formula & symmetry & case & method & grain-interior phonon thermal conductivity parallel to a at 100 nm grain size [W/mK] & κL along b in a single 100 nm grain [W/mK] & phonon thermal conductivity in the c direction inside one 100 nm grain [W/mK] \\
\hline
Ni6O7 & P-1 & at 600 K & r²SCAN+U & 4.1 & 4.0 & 3.3 \\